First-principles data

Within r²SCAN, Pb_In in pyrochlore indium pyrosilicate (site fraction 1/8) is found to have a substitution energy of 3.22 eV. Within r2SCAN+D3(BJ), Br_Se (site 2 of 2) in NbSe2 (niobium(IV) selenide) (P6_3/mmc) (site fraction 1/32) (remark: doubtful: the cells may differ in a second way, such as a distortion that only some of them made, so their differences needn't come from the stated change) is found to have a substitution energy of -0.72 eV. Within r²SCAN, Sc substituting for Cd in rock-salt CdS (Fm-3m) (1 in 16) (remark: doubtful) is found to have a substitution energy of -2.98 eV. Within HSE, Si_In (site 2 of 2) in In3GaAs4 (Pmm2) (site fraction 1/12) is found to have a substitution energy of 1.60 eV. Within DFT-LDA, Cd substituting for In in LaNiIn (P31m) (1 in 9) (remark: doubtful: it includes the strain energy of another functional's geometry) is found to have a substitution energy of 0.48 eV. Within HSE, I substituting for Te in Sc6CrTe2 (P-62m) (1 in 6) is found to have a substitution energy of 1.67 eV. Within GGA-PBEsol, Ge_Ga (10-fold site) in Sc3Cu2Ga3 (Cmcm) (site fraction 1/18) is found to have a substitution energy of -0.41 eV. N_O in K2H2MnOF5 (P2_1/m) (site fraction 1/4) was studied in GGA-PBEsol (remark: not the ground state), where its substitution energy equals 4.38 eV. Within GGA-PBEsol, Ni_Fe in cubic BaFeO3 (site fraction 1/7) is found to have a substitution energy of 1.99 eV. Within AM05, S_As in In3AlAsSb3 (P3m1) (site fraction 1/4) (remark: doubtful: it includes the strain energy of another functional's geometry) is found to have a substitution energy of 0.02 eV. Al substituting for Mg in MgYZn4 (P6/mmm) (1 in 6) was studied in GGA-PBEsol, where its substitution energy equals 0.14 eV. Within r²SCAN, Bi_S (4-fold site) in Fe2AgS3 (Cmce) (site fraction 1/12) (remark: doubtful: the cells may be in different spin or electronic states, so their differences needn't come from the stated change) is found to have a substitution energy of -2.84 eV. Na substituting for Ba (6-fold site) in Ba3V2O8 (R-3m) (1 in 6) was studied in GGA-PBEsol, where its substitution energy equals 5.82 eV. Fe_Au in Ni3AuO (Pm-3m) (site fraction 1/7) was studied in r²SCAN, where its substitution energy equals 0.20 eV. Within r²SCAN, Hf_Zr in ZrNi2Al5 (C2/m) (site fraction 1/4) is found to have a substitution energy of 0.39 eV. Within r2SCAN+D3(BJ), Te_S (6-fold site) in ikunolite (Bi4S3) (R-3m) (site fraction 1/12) is found to have a substitution energy of 0.90 eV. Within r²SCAN, Ge_Si (6-fold site) in Hf2Ni12Si7 (P-3) (site fraction 1/14) is found to have a substitution energy of 0.42 eV. S_Cl (site 2 of 2) in NiCl2 (nickelous chloride) (P6_3mc) (site fraction 1/16) was studied in rVV10, where its substitution energy equals 1.45 eV. Within MACE-MPA-0 (machine-learned potential), Au_Si in A15 Nb3Si (Pm-3n) (site fraction 1/8) is found to have a substitution energy of 1.19 eV. Se substituting for O (4-fold site) in La2MoO6 (I41/acd) (1 in 24) was studied in HSE (remark: doubtful: it includes the strain energy of another functional's geometry), where its substitution energy equals 4.82 eV. Within TM, Au_Ga (4-fold site) in Sr2ZnGa3Al4 (P-4m2) (site fraction 1/12) (remark: doubtful: it includes the strain energy of another functional's geometry) is found to have a substitution energy of -0.45 eV. Mn_Cu (next to 8 Al, 5 Cu and 1 Ni) in CoNi2Cu2Al5 (P4mm) (site fraction 1/8) was studied in GGA-PBEsol, where its substitution energy equals -0.19 eV. Within TM, B substituting for C (next to 3 Hf and 3 W) in Hf2Nb2WC5 (R3m) (1 in 20) (remark: doubtful: it includes the strain energy of another functional's geometry) is found to have a substitution energy of 0.15 eV. Within SevenNet-0 (machine-learned potential), In_Al in Ni2Cu3Al3 (P-62m) (site fraction 1/9) is found to have a substitution energy of 1.15 eV. Within PET-OMat-S (machine-learned potential), a zinc-on-boron substitution in BSi2P (I-42d) (substitution level 1/10) is found to have a substitution energy of 2.31 eV. Ga_Cu (site 1 of 2) in kesterite CZGeS (site fraction 1/8) was studied in GGA-PBEsol (remark: doubtful), where its substitution energy equals 1.36 eV. Within r2SCAN+SOC, Bi substituting for Se (site 2 of 2) in Cu2Al2Se3Te (C2) (1 in 12) (remark: doubtful: it includes the strain energy of another functional's geometry) is found to have a substitution energy of 2.63 eV. Sn_In in LiCd2InTe4 (I-42m) (site fraction 1/4) was studied in HSE (remark: doubtful: it includes the strain energy of another functional's geometry), where its substitution energy equals 1.33 eV. Pt_Cu in TiCo4Cu (F-43m) (site fraction 1/4) was studied in MACE-MPA-0 (machine-learned potential), where its substitution energy equals -1.16 eV. Within r²SCAN, B substituting for C in Ti2CSb (R-3m) (1 in 7) is found to have a substitution energy of 0.83 eV. Within BEEF-vdW, Al_In in In2SbBi (P-4m2) (site fraction 1/16) (remark: doubtful: it includes the strain energy of another functional's geometry) is found to have a substitution energy of 0.07 eV. Within GGA-PBEsol, W substituting for Zn (4-fold site) in Zn2Mo3O8 (P63mc) (1 in 4) (remark: doubtful: a label or description may not fit the structure that was computed) is found to have a substitution energy of 1.65 eV.